crystal & space group & theory & remark & result \\
\hline
LiIrSe2 & P-3m1 & MACE-MPA-0 (machine-learned potential) & - & ΔHf -0.6 eV atom⁻¹ \\
CdAlNO & Pmc2₁, #26 & MACE-MPA-0 (machine-learned potential) & without LO-TO splitting & highest optical phonon frequency at Γ 652 1/cm \\